DFT results

Compound	Space group	Functional	Reflectance (λ = 450 nm) [%]	Reflectance (λ = 550 nm) [%]	Reflectance (λ = 633 nm) [%]	Reflectance (λ = 650 nm) [%]
FeCu3	No. 166	r2SCAN meta-GGA	55	58	64	66
Sr6Ag5Au	No. 65	r2SCAN meta-GGA	52	42	37	37
B2 WMo	-	r2SCAN meta-GGA	55	54	55	56
Y3Au4Zn4	No. 71	r2SCAN meta-GGA	49	62	68	68
Sc3AlO	Cmmm	r2SCAN meta-GGA	51	51	51	50
Tb5Tl3	No. 193	r2SCAN meta-GGA	45	54	53	52
Sc4Zr5	No. 139	r2SCAN meta-GGA	50	51	59	60
Fe6Ge2B	No. 189	r2SCAN meta-GGA	53	59	60	60
LaPd6Au6	No. 71	r2SCAN meta-GGA	49	52	57	57
HfZrMoPt	No. 99	r2SCAN meta-GGA	56	56	55	55
URh2Ge2	No. 139	r2SCAN meta-GGA	46	50	54	54
La6GaAl2	Immm	r2SCAN meta-GGA	60	63	62	62
SrBiSb2	No. 123	r²SCAN+rVV10	74	77	80	80
CaRuIrC2	I-4m2	r2SCAN meta-GGA	33	39	39	38
Ag2Au	No. 139	r2SCAN meta-GGA	57	93	95	95
YSc2Zr2	No. 127	r2SCAN meta-GGA	59	56	58	58
ZrIn2	I41/amd	r2SCAN meta-GGA	55	55	55	55
Co3GaAl2	No. 123	r2SCAN meta-GGA	41	51	54	54
Mg5Pd6In	No. 71	r2SCAN meta-GGA	47	61	71	73
FeCo2Zn	P4/mmm	r2SCAN meta-GGA	67	60	57	56
YIrSi	No. 14	r2SCAN meta-GGA	46	48	51	51
BaCa2LaRh	No. 123	r2SCAN meta-GGA	49	47	50	50
Ti3TaGa2N2	No. 156	r2SCAN meta-GGA	54	54	51	51
TiRuPt	No. 38	r2SCAN meta-GGA	63	63	61	61
La2RhAuCd4	No. 38	r2SCAN meta-GGA	56	56	52	50
Cu2RhGa	No. 216	r2SCAN meta-GGA	48	56	62	63
La2WN3	Immm	r2SCAN meta-GGA	32	40	43	42
MgAgAu2	No. 119	r2SCAN meta-GGA	43	82	86	86
Pd6Sb2Se	No. 189	r2SCAN meta-GGA	42	56	55	55
Cu2Al	No. 63	r2SCAN meta-GGA	57	49	43	46
Ag5Ga3	Immm	r2SCAN meta-GGA	71	71	75	75
RhPtGe2	No. 11	r2SCAN meta-GGA	52	52	51	51